Computed values

According to r2SCAN meta-GGA, AgCuIn2S4 in I-42m has a formation energy relative to the convex hull of 6 meV per atom, a cohesive energy of 3.52 eV atom⁻¹ and a volumetric mass density of 4.82 g/cc.